DFT results

cubic Pb₂BiTaO₆ [Fm3̄m, #225] was studied in PBE, where its a-axis length equals 8.590 Å, its D_calc equals 9.433 g/cm^3 and its mean nearest-neighbour (NN) spacing equals 2.230 Å.